First-principles data

Formula; Symmetry; experimental value; Method; ΔE_f [eV atom⁻¹]
SrCuSb; P63/mmc; -; PBE; -0.7
FeCl₃; R3̄c; FeCl3 (R-3): formation enthalpy -96.4 kcal/mol (291 K); r2SCANh; -1.1
MnPtF6; R-3; -; PBE; -1.8
RbAlF4; P4/mbm; -; r2SCAN+rVV10; -3.7
Eu(PF₆)F; R3; -; r2SCAN+rVV10; -3.2
CuW₃TeI₅; P1̄; -; r2SCAN+rVV10; -0.2
KMnTaCl₇; P4₂/mmc; -; r2SCAN+rVV10; -1.8
Rb₂LiScF₆; Fm3̄m; -; r2SCAN0; -3.7